formula	symmetry	case	method	remark	result
cubic gallium monoarsenide	F-43m	Fe dopant on the Ga sublattice at the As-core Lomer dislocation (pure edge), Burgers vector 1/2⟨110⟩, line along ⟨110⟩, glide plane (001), core structure: 5/7 ring, one defect per 16.0 Å of line	r2SCAN	the crystal between the cell's cores is strongly sheared	distance from Fe to its nearest atom (at the core, charge -1) 2.50 Å; Löwdin charge of Fe (at the core, charge -1) 0.99 e; Hirshfeld moment of Fe (at the core, charge -1) 3.48 μB; distance of its best site from the core's centre (charge -1) 3.2 Å; excess Voronoi volume of its best site in the clean core (charge -1) 18.9 %
cubic aluminium arsenide	F-43m	Fe substituting for Al at the Al core of a 90° Shockley partial, Burgers vector 1/6⟨112⟩, line along ⟨110⟩, glide plane (111), core structure: glide set, with the double-period reconstruction, one defect per 16.1 Å of line	r2SCAN	-	distance from Fe to its nearest atom (at the core, charge +1) 2.37 Å; Löwdin charge of Fe (at the core, charge +1) 0.98 e; Hirshfeld moment of Fe (at the core, charge +1) 3.38 μB; distance of its best site from the core's centre (charge +1) 0.7 Å; excess Voronoi volume of its best site in the clean core (charge +1) 2.3 %